crystal & symmetry & functional & result \\
\hline
Rb4KCe3Se8 & R-3m, no. 166 & r2SCAN+rVV10 & magnetic moment on the cerium atom 0.43 Bohr magnetons \\
CrIr2Pd & R-3m, no. 166 & DFT-r2SCAN & ε″ (interband, 0.5 eV) 151; ε″ (interband, 0.75 eV) 82; ε″ (interband, 1 eV) 47; ε″ (interband, 1.25 eV) 44; ε″ (interband, 1.5 eV) 45; ε″ (interband, 2 eV) 32 \\
Fe3Pt7 & C2/m, no. 12 & DFT-r2SCAN & slope of ln(magnetic moment) vs. ln(volume) 0.36; hydrostatic bulk modulus 233 GPa \\
Co3Ni5 & Pmm2, no. 25 & DFT-r2SCAN & slope of ln(magnetic moment) vs. ln(volume) 0.71; hydrostatic bulk modulus 219 GPa \\